Calculated properties

Task: estimate the DFT-PBEsol result for a neutral missing Ti atom (v_Ti) (5-fold site) in Ti₄Ca₄O₁₁ (space group Pm) (supercell size: 38 atoms).
Answer: N(E) within ~0.4 eV of E_F 0.000 states/eV per atom, total spin magnetic moment of the cell 0.000 Bohr magnetons and maximum local spin moment 0.000 Bohr magnetons

Task: estimate the TM result for Zr₄Ca₃SrO₁₂ (space group P4̄2m).
Answer: cell volume per atom 13.4 Å^3/atom

Q: What does AM05 give for a NbSiSb(1 0 0) slab (space group P4/nmm) (thickness t = 9.1 Å)?
A: The work function Φ is 4.15 eV.

Task: estimate the PBEsol+D3(BJ) result for CaSnSeS (space group I-4m2).
Answer: formation energy per atom -1.50 eV atom⁻¹

Q: What does PET-MAD-S 1.6 (machine-learned potential) give for Si at the Ge position (Si_Ge) in SnV₆Ge (space group Pm3̄) (substitution level 1/4)?
A: The ΔE_sub is -0.43 eV.

Q: What does revTPSS give for Nb₂TiZrSi₈ (space group C222) (remark: doubtful: it includes the strain energy of another functional's geometry)?
A: The formation energy per atom is -0.70 eV atom⁻¹.

Task: estimate the HSE12 result for the (11-20) surface of HfTi3C2N2 (space group R3m) (4.6 Å film) (remark: doubtful: it includes the strain energy of another functional's geometry).
Answer: surface energy σ 3.61 J/m^2

Q: What does DFT-HSE06 give for the (100) surface of Mg2Sn2GeO8 (space group C2/m) (15.0 Å film)?
A: The calculated electronic band gap is 4.27 eV.

Task: estimate the DFT-PBEsol result for the (110) surface of TaNbMoCr (space group F-43m) (8.9 Å film).
Answer: surface energy σ 2.88 J/m^2

Q: What does DFT-r2SCAN give for IrV₂C (space group P6₃/mmc)?
A: The formation energy per atom is -0.65 eV atom⁻¹.

Task: estimate the DFT (LDA) result for an Y₅SiSe₅(0 1 0) slab (space group C2/m) (thickness t = 8.5 Å).
Answer: calculated electronic band gap 0.00 eV

Q: What does DFT-r2SCAN give for Rh at the Si position (Rh_Si) in linzhiite (iron disilicide) (substitution level 1/16)?
A: The ΔE_sub is 0.23 eV.